Calculated properties

Q: What does G0W0@ωB97X-D3(BJ)//ωB97X-D3(BJ) give for gaseous BMeI2 (name: diiodo(methyl)borane) (remark: not checked against measurements)?
A: The binding energy of occupied level 9 (counted from the highest, with levels of like energy grouped) is 21.1 eV, the binding energy of occupied level 10 (counted from the highest, with levels of like energy grouped) is 22.0 eV and the binding energy of occupied level 11 (counted from the highest, with levels of like energy grouped) is 23.3 eV.

Task: estimate the G0W0@ωB97X-D3(BJ)//ωB97X-D3(BJ) result for gaseous SiCl2(PH3) (name: dichloro(phosphine)silicon) (remark: not checked against measurements).
Answer: binding energy of occupied level 9 (counted from the highest, with levels of like energy grouped) 22.6 eV, binding energy of occupied level 10 (counted from the highest, with levels of like energy grouped) 24.2 eV and binding energy of occupied level 11 (counted from the highest, with levels of like energy grouped) 25.0 eV